First-principles data

## short-circuited Rh(111)/Hf₀.₅Zr₀.₅O₂(111)/Rh(111) capacitor with the film in the ferroelectric Pca2_1 phase, 6 cation planes thick, ordered alloy, fcc Rh strained to fit the film, abrupt single-domain model, polarization counted from cubic fluorite, with 1/2 O added for each outermost cation at its top interface, polarized away from the top interface
PBEsol on r²SCAN+rVV10 geometries results
remark: not checked against measurements; includes any change in the interface's reconstruction
energy change from the stoichiometric interface (relative to O2 at 0 K, uncorrected): -1.68 eV per O added

## short-circuited TiN(111)/Pca2_1-HfO₂(001)/TiN(111) heterostructure with each electrode terminated by its Ti plane, 8 cation planes thick, rock-salt TiN strained to fit the film, abrupt single-domain model, polarization counted from cubic fluorite, with 1 O added for each outermost cation at its top interface, polarized away from the top interface
RPBE on r²SCAN+rVV10 geometries results
remark: not checked against measurements; includes any change in the interface's reconstruction
energy change from the stoichiometric interface (relative to O2 at 0 K, uncorrected): -4.23 eV per O added

## short-circuited TiN(111)/Pca2_1-Hf₀.₅Zr₀.₅O₂(001)/TiN(111) heterostructure with each electrode terminated by its N plane, 8 cation planes thick, ordered alloy, rock-salt TiN strained to fit the film, abrupt single-domain model, polarization counted from cubic fluorite, with 1 O added for each outermost cation at its top interface, polarized toward the top interface
r²SCAN+rVV10 results
remark: not checked against measurements; an electrode reconstructed; an electrode reconstructed in the reference capacitor; includes any change in the interface's reconstruction
energy change from the stoichiometric interface (relative to O2 at 0 K, uncorrected): -2.80 eV per O added

## short-circuited metal-insulator-metal stack (metal: Pt(111), insulator: wurtzite Al₀.₆₇Sc₀.₃₃N(0001)), 8 cation planes thick, ordered alloy with zigzag chains of the rarer cation, fcc Pt strained to fit the film, single domain, with 1/3 O added for each outermost cation at its top interface, polarized toward the top interface
PBEsol with a finer k-mesh on r²SCAN+rVV10 geometries results
remark: not checked against measurements; an interface reacted; includes any change in the interface's reconstruction
energy change from the stoichiometric interface (relative to O2 at 0 K, uncorrected): -2.93 eV per O added

## a shorted capacitor of polar (Pca21) Hf0.5Zr0.5O2 (001) between Si-ended CoSi2(001) electrodes, 8 cation planes thick, ordered alloy, fluorite-type CoSi2 strained to fit the film, abrupt single-domain model, polarization counted from cubic fluorite, with 1/2 O added for each outermost cation at its top interface, polarized toward the top interface
RPBE on r²SCAN+rVV10 geometries results
remark: not checked against measurements; the electrode is strained by up to 5.1%; includes any change in the interface's reconstruction
energy change from the stoichiometric interface (relative to O2 at 0 K, uncorrected): -3.25 eV per O added

## short-circuited W(110)/Pca2_1-ZrO₂(001)/W(110) heterostructure, 8 cation planes thick, bcc W strained to fit the film, abrupt single-domain model, polarization counted from cubic fluorite, with 1 O added for each outermost cation at its top interface, polarized away from the top interface
PBEsol on r²SCAN+rVV10 geometries results
remark: not checked against measurements; includes any change in the interface's reconstruction
energy change from the stoichiometric interface (relative to O2 at 0 K, uncorrected): -3.82 eV per O added